formula	symmetry	case	theory	remark	work function Φ [eV]	lab value
orthorhombic TiNiSi	Pnma	(001) facet, thickness t = 10.5 Å	GGA-PBE	-	3.90	-
chromium monosilicide	P213	(001) facet, thickness t = 6.8 Å	GGA-PBEsol	doubtful	4.45	CrSi (P213): work function 3.47 eV (298 K)
BaTaS3	-	slab model of the (10-10) surface, around 12 angstroms thick, outermost sulfur swapped out for tellurium	LDA+SOC	-	3.83	-
TaMoSe4	Cm	sheet, 2 layers	r²SCAN	-	5.60	-
ZrTi2N3	Immm	(001) facet, thickness t = 9.3 Å	GGA-PBEsol	-	3.26	-
ordered NiGe0.5Si0.5	Pmm2	(110) facet, thickness t = 6.9 Å	GGA-PBEsol	-	4.66	-
ordered Hf0.5Zr0.5C	P4/mmm	(110) facet, thickness t = 6.9 Å	rev-vdW-DF2	-	4.01	-
SrHf5	P2/m	(110) facet, thickness t = 8.3 Å	GGA-PBEsol	-	3.05	-
NaMoO2	R-3m	(11-20) surface, 8.5 Å film	GGA-PBE	-	2.27	-
tetragonal LaC2	I4/mmm	(100) surface, 3.9 Å film	r2SCAN+D3(BJ)	-	2.93	-
LiAuAsCl	Pmmn	(010) facet, thickness t = 7.1 Å	PBE+D3(BJ)	-	4.75	-
Al2NP	R-3m	(11-20) surface, 6.3 Å film	LDA	-	4.61	-
CoCu2	I4/mmm	(110) facet, thickness t = 5.2 Å	revPBE	-	4.29	-
NiPt	R-3m	(10-10) facet, thickness t = 3.9 Å	GGA-PBEsol	-	5.33	-
FePTe3	-	ultrathin sheet	GGA-PBEsol	doubtful	4.79	-
2H-vanadium disulfide	-	ultrathin sheet, layer count 4	PBE+D3(BJ)	-	5.98	-